formula  space group  case  functional  result
SSr5Te4  I4/mmm, #139  -  r²SCAN + spin-orbit coupling  undoped Seebeck coefficient with scattering by density of states (900 K) -173 μV/K
As3BrHg2  C2/c, #15  at 300 K  r²SCAN+rVV10  frequency below which heat is carried in 100 nm grains (50%) 40 cm-1; frequency below which heat is carried in 100 nm grains (90%) 186 cm-1
AuO6Y3  P-1, #2  electron transport  r²SCAN + spin-orbit coupling  highest power factor over relaxation time (300 K) 8.6 ×10¹⁰ W/(m K² s); highest power factor over relaxation time (600 K) 17 ×10¹⁰ W/(m K² s); highest power factor over relaxation time (900 K) 21 ×10¹⁰ W/(m K² s)
BiPtScO6  P42nm  -  r2SCAN  mean phonon frequency (Bi) 151 cm-1; mean phonon frequency (Pt) 200 cm-1; mean phonon frequency (Sc) 272 cm-1; mean phonon frequency (O) 441 cm-1